With GGA-PBEsol, we obtain for a (100) surface slab of SnNi2LaP (≈11-Å-thick layer with the outermost La substituted by Y, indices in the ordered crystal's lattice basis) a computed electronic band gap of 0.00 eV.